We ran r2SCAN meta-GGA on CaSr<sub>4</sub>Zn (P4/mmm) and found that its density of states within about 0.2 eV of the Fermi level is 1.157 states/eV per atom.

When AgCu<sub>3</sub> (P6<sub>3</sub>/mmc) is calculated with LAK, the density of states within about 0.2 eV of the Fermi level is 0.304 states/eV per atom.

We ran optPBE-vdW on Ga<sub>3</sub>Ru<sub>2</sub>Ti<sub>3</sub> (P-62m) and found that its density of states within about 0.2 eV of the Fermi level is 0.731 states/eV per atom.

We ran mBEEF on Au<sub>3</sub>GaMg<sub>4</sub> (R-3m) and found that its density of states within about 0.2 eV of the Fermi level is 0.269 states/eV per atom.

When O<sub>2</sub>Se (P4<sub>2</sub>/mnm) is calculated with optB88-vdW, the density of states within about 0.2 eV of the Fermi level is 0.090 states/eV per atom, the shear modulus (Hill average) is 48.73 GPa, the Young's modulus (Hill average) is 131.0 GPa, the energy relative to the P1 structure is 172.6 meV/atom and the Poisson's ratio (Hill average) is 0.344.

We ran N12 on OVZr<sub>3</sub> (Cmcm) (NSP calculation) and found that its density of states within about 0.2 eV of the Fermi level is 1.344 states/eV per atom.

We ran rSCAN on Ga<sub>4</sub>MgSr (P-6m2) and found that its density of states within about 0.2 eV of the Fermi level is 0.244 states/eV per atom.

We ran DFT (PBEsol) on Cu<sub>4</sub>ReSeTe<sub>3</sub> (Cm) (in the Cu<sub>4</sub>MnTe<sub>3</sub>Se lattice) and found that its density of states within about 0.2 eV of the Fermi level is 0.926 states/eV per atom, its spin polarisation near the Fermi level is 0.97 % and its largest spin moment on one atom is 0.422 μB.

We ran r2SCAN meta-GGA on Pd<sub>3</sub>Si<sub>4</sub> (C2/m) (under biaxial strain of +2% in the (100) plane) (remark: doubtful: the average over energy may be far from the value at the Fermi level itself, and can even change the other way) and found that its density of states within about 0.2 eV of the Fermi level is 0.327 states/eV per atom.

We ran TASK on GeS<sub>3</sub>Sn (P-31m) and found that its density of states within about 0.2 eV of the Fermi level is 0.405 states/eV per atom.

When Au<sub>2</sub>La<sub>3</sub> (R-3c) is calculated with OFR2, the density of states within about 0.2 eV of the Fermi level is 1.134 states/eV per atom and the energy relative to the I4/mmm structure is 49.67 meV/atom.

When C<sub>4</sub>HfSiTa<sub>2</sub> (P3m1) (in the Ta<sub>2</sub>TiSiC<sub>4</sub> lattice) is calculated with DFT-LDA, the density of states within about 0.2 eV of the Fermi level is 0.431 states/eV per atom.

We ran PBEsol+SOC on Fe<sub>3</sub>Mn<sub>2</sub>Ni<sub>3</sub>Pt<sub>2</sub> (P4/mmm) (remark: doubtful) and found that its density of states within about 0.2 eV of the Fermi level is 0.853 states/eV per atom, its largest spin moment on one atom is 3.245 μB and its largest orbital moment on one atom, in size is 0.063 μB.

We ran rev-vdW-DF2 on C<sub>4</sub>Zr<sub>5</sub> (R-3m) and found that its density of states within about 0.2 eV of the Fermi level is 0.429 states/eV per atom.

When Cu<sub>4</sub>MgTa (F-43m) (under biaxial strain of -0.75% in the (001) plane) is calculated with optB88-vdW, the density of states within about 0.2 eV of the Fermi level is 0.716 states/eV per atom.

We ran optB88-vdW on Cd<sub>2</sub>Ga<sub>3</sub>Zn<sub>3</sub> (R32) (remark: doubtful) and found that its density of states within about 0.2 eV of the Fermi level is 0.342 states/eV per atom.

When CuFeNi<sub>3</sub> (Imm2) is calculated with r2SCAN meta-GGA, the density of states within about 0.2 eV of the Fermi level is 0.816 states/eV per atom, the spin polarisation near the Fermi level is -62.97 % and the largest spin moment on one atom is 3.072 μB.

When BiS<sub>2</sub>Sc<sub>3</sub> (Immm) is calculated with rSCAN, the density of states within about 0.2 eV of the Fermi level is 0.500 states/eV per atom.

When Co<sub>2</sub>Fe<sub>5</sub>Pd<sub>3</sub> (P2/m) is calculated with HSE06 hybrid DFT, the density of states within about 0.2 eV of the Fermi level is 0.198 states/eV per atom, the spin polarisation near the Fermi level is 5.48 % and the largest spin moment on one atom is 3.566 μB.

We ran PBEsol+U on Ba<sub>2</sub>BiCu<sub>2</sub>F<sub>2</sub>Sb (P4mm) and found that its density of states within about 0.2 eV of the Fermi level is 0.365 states/eV per atom.

When FeCo3Pd3 (Imm2) (at 4 GPa) is calculated with r2SCAN meta-GGA (remark: doubtful: it relaxed to a cell whose proportions differ from the given one's by over 8%), the density of states within about 0.2 eV of the Fermi level is 0.697 states/eV per atom, the spin polarisation near the Fermi level is -64.78 % and the largest spin moment on one atom is 3.158 μB.

We ran DFT (PBEsol) on ZrPb (Cmcm) and found that its density of states within about 0.2 eV of the Fermi level is 0.570 states/eV per atom and its mean Fermi velocity is 3.190 10⁵ m/s.

We ran HSE06 hybrid DFT on AgAl<sub>5</sub>PtRh (P3m1) and found that its density of states within about 0.2 eV of the Fermi level is 0.152 states/eV per atom.

We ran TM on Hf<sub>2</sub>NbS<sub>5</sub>Te (Cm) and found that its density of states within about 0.2 eV of the Fermi level is 0.400 states/eV per atom.